Within DFT-r2SCAN, MoPt9Al2 [P4/mmm] is found to have a single-crystal elastic constant C11 of 356 GPa, a single-crystal elastic constant C12 of 203 GPa, a single-crystal elastic constant C13 of 205 GPa, a single-crystal elastic constant C33 of 350 GPa, a single-crystal elastic constant C44 of 115 GPa and a single-crystal elastic constant C66 of 120 GPa.

Within r2SCAN+rVV10, tetragonal K3Sn2Br7 [I4/mmm] is found to have a mean Bader charge on potassium atoms of 0.90 e, a mean Bader charge on tin atoms of 1.17 e and a mean Bader charge on bromine atoms of -0.72 e.